Calculated properties

Crystal & Space group & Method & Result \\
\hline
CdTiSO6 & P-31c & HSE & calculated energy gap 3.71 eV \\
In$_2$Tl$_2$Al$_3$Sb$_7$ & R3m & r²SCAN & volume per atom 33.3 A^3/atom \\
PtNi$_2$CuCo$_4$ & P4mm & EAM (force field) & B$_0$ 172 GPa \\
La2RuTiO6 & P4/mmm & MACE-MPA-0 (machine-learned potential) & volume per atom 12.6 A^3/atom \\